Calculated properties

Compound, Case, Method, Remark, Magnetic moment of the Co solute [μB]
hcp-Ru (21-31) twin boundary (solute: Co), "solute in place of Ru, solute density per area 3.21 nm⁻²", GGA-PBEsol, the functionals differ on the solute's moment, 0.00
Co substituting for Al at the Σ7 (321)[-111] symmetric tilt grain boundary in CsCl-type NiAl, 3.26 solute atoms per nm², GGA-PBEsol, -, 1.19